Computed values

| compound | symmetry | case | theory | remark | ω_max(Γ) [cm-1] |
|---|---|---|---|---|---|
| Zn4TeS3 | Pm | - | rVV10 | without LO-TO splitting | 312 |
| L10 VPt | - | - | DFT-HSE06 | without LO-TO splitting | 240 |
| CsKCd2SPo2 | Cm | - | DFT-HSE06 | without LO-TO splitting | 308 |
| tetragonal Mn2GeS4 | I-42m, no. 121 | - | DFT-PBEsol | without LO-TO splitting | 359 |
| chalcopyrite cadmium germanium phosphide | I-42d, no. 122 | under biaxial strain of +0.5% in the (001) plane | DFT-r2SCAN | without LO-TO splitting | 381 |
| tetragonal CaPd2Ag4 | I4/mmm, no. 139 | - | DFT-r2SCAN | without LO-TO splitting | 217 |
| trigonal InGaMo2O8 | P-3m1, no. 164 | - | BLYP | without LO-TO splitting | 937 |
| monoclinic InGaNAs | Pm, no. 6 | - | DFT-PBEsol | without LO-TO splitting | 526 |
| rhombohedral Bi2S3 (bismuth trisulfide) | R-3m, no. 166 | - | r2SCAN+D3(BJ) | without LO-TO splitting | 270 |
| Na2AgCl3 | Immm | - | DFT-PBEsol | without LO-TO splitting | 196 |
| MgZn3Zr4Rh4 | I4mm | -2.4% uniaxial strain along [001] | PET-OMat-S (machine-learned potential) | without LO-TO splitting | 300 |
| rhombohedral LiFeHf2O6 | R3, no. 146 | - | DFT-HSE06 | without LO-TO splitting | 723 |